Simulation summary

Ag2 Cd1 Se3 Si1 Te1 (space group Cm) by vdW-DF-cx -> calculated E_gap 0.31 eV
Ag2 Au1 Ba1 Zn1 (space group I4mm) by r2SCAN+rVV10 -> calculated E_gap 0.00 eV
MgZn4O5 (space group R3m) by r2SCAN+D4 -> calculated E_gap 1.47 eV [observed: Zn0.8Mg0.2O (alloy, wurtzite, P63mc): optical gap = 3.75 eV (film, 300 K, nominal composition, Mg fraction 0.1725 by EDX, Tauc plot of absorption)]
Mg1 O8 P4 (space group P-1) by SCAN0 -> calculated E_gap 2.79 eV
As2 Nb3 P2 Ta1 (space group Cm), biaxially strained by -3.6% in the (001) plane by LAK -> calculated E_gap 0.00 eV
Ge5Si3 (space group P-43m) by HSE06 hybrid DFT -> calculated E_gap 1.05 eV
In5GaTe4 (space group C2/m) by DFT-LDA -> calculated E_gap 0.00 eV
Cu1 P2 Sc6 (space group P-62m) by optB88-vdW -> calculated E_gap 0.00 eV
Cd1 Hg1 Mg2 S3 Se1 (space group Pm) by SCAN0 -> calculated E_gap 2.93 eV
Hg1 Pb2 S4 Zn1 (space group P-42m) by r2SCAN meta-GGA -> calculated E_gap 0.82 eV
InAlAsSb (space group P2221) by HSE06 hybrid DFT -> calculated E_gap 0.84 eV
Tl2PdHgBr6 (space group C2/m) by PBEsol0 -> calculated E_gap 3.11 eV
MgCdIn4O8 (space group F-43m) by HSE06 hybrid DFT -> calculated E_gap 3.00 eV
Nb2 W5 (space group R-3m) by HSE12s -> calculated E_gap 0.00 eV
Zn7Al (space group P-6m2) by HSE06 hybrid DFT -> calculated E_gap 0.00 eV
Cd1 Mg1 Sb4 Si2 (space group I-4) by Hartree-Fock -> calculated E_gap 6.22 eV